Simulation summary

Compound & Symmetry & Case & Method & Remark & Result \\
\hline
lanthanum scandium ruthenium oxide LaScRu$_{2}$O$_{6}$ & No. 146 & - & PBEsol & - & E$_{f}$ -2.10 eV per atom \\
manganese hafnium tin oxide Mn$_{2}$HfSnO$_{6}$ & No. 146 & indium at the manganese position (In$_{Mn}$) (6-fold site), substituted fraction x = 1/8 & rev-vdW-DF2+U & doubtful: the moment doesn't fit the electron count, so bands are partly filled on this k-mesh & net spin magnetization integrated over the cell 4.589 μ_B; largest atomic spin magnetic moment 4.628 μ_B \\
Ti$_{5}$GeSb$_{2}$ & No. 15 & silicon at the germanium position (Si$_{Ge}$), substituted fraction x = 1/4 & r2SCAN & - & unit-cell edge length a 11.62 Å; lattice parameter b 10.41 Å; cell length c 5.156 Å; ⟨d⟩ from the doped site to its 10 NNs 2.632 Å; change in cell volume per atom -0.388 % \\
rubidium nickel oxide Rb$_{3}$NiO$_{2}$ & No. 136 & - & PBEsol & - & net magnetization 0.17 μB/atom \\
zirconium titanium tin selenide Zr$_{2}$TiSn$_{2}$Se$_{10}$ & No. 12 & - & HSE06+D3 & - & calculated VBM–CBM gap 0.85 eV \\
WReS$_{3}$Se & No. 8 & 2D form, 2L & HSE06+D3(BJ) & doubtful & workfunction 4.07 eV \\
strontium tin sulfide Sr$_{2}$SnS$_{3}$ & No. 15 & (001) slab, 7.9 Å thick layer & HSEsol & - & calculated E$_{g}$^dir 2.706 eV \\
InAl$_{5}$N$_{5}$P & No. 8 & neutral nitrogen vacancy defect (Vac$_{N}$) (site 3 of 5), 36-atom host supercell & r2SCAN & - & average displacement of first-nearest-neighbor atoms away from the defect site 0.053 Å; displacement d$_{max}$ of the most displaced host atom 0.125 Å \\
Ba2RuZnN & P4/mmm & C substituting for N, 1 in 6 & HSE06 & - & N(E) within ~0.4 eV of E$_{F}$ 0.468 states/eV per atom \\
Zr5Ga4 & P63/mcm & Ge substituting for Ga (8-fold site), 1 in 16 & HSE06 & - & substitutional energy -0.65 eV \\
cerium yttrium rhodium phosphide CeY$_{3}$Rh$_{4}$P$_{4}$ & No. 5 & - & r2SCAN & - & E$_{f}$ -1.40 eV per atom \\
vanadium molybdenum tungsten oxide V$_{2}$MoWO$_{10}$ & No. 81 & - & PBEsol & - & crystallographic density D$_{x}$ 4.678 g/cc; average distance from each atom to its closest neighbor 1.731 Å; unit-cell edge length a 6.616 Å; cell length c 4.392 Å; Mo–neighbour distance averaged over the 4 closest atoms 1.776 Å \\